Simulation summary

surface-methylated a-SiO2 mimicking SiOCH (per nm²: 2.8 Si-CH3, 1.4 OH) with O-MoO2Br* grafted by reaction of MoO2Br2 at O-H* (byproduct HBr), reaction MoO2Br* + H2 → MoHOBr(OH)*, cell footprint 1.45 nm² by r2SCAN+rVV10 (remark: one patch of a glass that a learned potential made; the slab may have a lower form) => H-O distance at the transition state (a bond that the reaction forms) 1.21 Å, Mo-H distance at the transition state (a bond that the reaction forms) 1.86 Å, H-H distance at the transition state (a bond that the reaction breaks) 1.11 Å, lower bound on the transition state's imaginary frequency 1517 cm-1
amorphous Al2O3 with 7.2 OH per 100 Å² of surface, reaction OH* + CF3C2H4SH → C3H4F3S* + H2O, cell footprint 1.11 nm² by r2SCAN+rVV10 (remark: one patch of a glass that a learned potential made; the slab has a lower form) => H-O distance at the transition state (a bond that the reaction forms) 1.02 Å, Al-S distance at the transition state (a bond that the reaction forms) 2.79 Å, S-H distance at the transition state (a bond that the reaction breaks) 2.00 Å, Al-O distance at the transition state (a bond that the reaction breaks) 1.92 Å, lower bound on the transition state's imaginary frequency 64 cm-1, zero-point correction to the transition-state energy (relative to the separated reactants) 0.09 eV